Computed values

[TASK] oxygen vacancy (V_O) close to the interface of arsenic-terminated GaAs(001) with Al2O3, 1.8 Å from the upper As-terminated (001) face of GaAs, interface 1, into amorphous Al2O3, 3 Al bonded (remark: one site in one model; the same calculation in HSE06 missed its lab check): effective U for charge state -1 = 0.01 eV
[r2SCAN+rVV10 on rev-vdW-DF2 geometries] clean W(110), ordered monolayer of the carboxylic acid C12H25NO2 (R-COOH → RCOO* + ½ H2, R = 11-aminoundecyl), 3.54 molecules/nm², 1 per cell (remark: this kind of calculation missed its lab check; such changes were mostly too negative; a carboxylate has bent over, and binds through its carbon too): work function shift relative to the uncoated surface = -2.15 eV
[ωB97X-D3(BJ)] gaseous Nb(iPr)Cl4⁻, doublet, anion of: tetrachloro(isopropyl)niobium: Nb–C distance (center to ligand) = 2.143 angstrom, shortest center-to-ligand Nb-Cl distance = 2.339 angstrom, maximum Nb–Cl distance (central atom to ligand) = 2.423 angstrom, θ_min(C–Nb–Cl) = 89 deg, ∠(C–Nb–Cl)_max = 120 deg, min ∠Cl-Nb-Cl = 90 deg
[PBE0-D3(BJ)//ωB97X-D3(BJ)] gas-phase dissociative ionization e⁻ + Mg(OH)(acac) → Mg(acac) + OH⁺ + 2 e⁻, acac: acetylacetonato (remark: not checked against measurements): 0 K thermochemical threshold energy = 17.61 eV